Calculated properties

Within RPBE, diffusion of B along the coincidence interface between Cu(111) and Ti-terminated TiN(111) (near-coincidence 4:3 cell, rotated through 30°, TiN layer under -2.4% and -2.4% in-plane strain) (remark: the same calculation in r2SCAN missed its lab check; an idealized interface) is found to have a segregation energy referenced to the solute's lowest-energy site in bulk Cu (negative values favor segregation) of -1.25 eV. Co diffusion along the coincidence interface of Cu(111) with N-terminated WC-type TaN(0001) (near-coincidence 4:3 cell, rotated through 30°, TaN layer under -0.6% and -0.6% in-plane strain) was studied in DFT (PBEsol) (remark: the same calculation in r2SCAN missed its lab check; an idealized interface), where its segregation energy referenced to the solute's lowest-energy site in bulk Cu (negative values favor segregation) equals -0.48 eV. boron diffusion along the Σ11 (113)[1-10] symmetric tilt grain boundary in face-centered cubic copper was studied in DFT (PBEsol) (remark: the same calculation in r2SCAN missed its lab check), where its segregation energy referenced to the solute's lowest-energy site in bulk Cu (negative values favor segregation) equals -1.23 eV. Within rev-vdW-DF2, Mn diffusion along the coincidence interface of Cu(111) with two sheets of graphene (12:13 surface unit cell match, twist angle 16.1°, graphene strain -1.5% and -1.5%) (remark: the same calculation in r2SCAN missed its lab check; an idealized interface) is found to have a segregation energy referenced to the solute's lowest-energy site in bulk Cu (negative values favor segregation) of 0.01 eV.